First-principles data

## Nb4Co3Ni3Al2 [Pm]
r²SCAN results
average volume per atom: 13.1 Å3/atom

## PtIn5 [I4/mcm]
GGA-PBEsol results
average volume per atom: 22.6 Å3/atom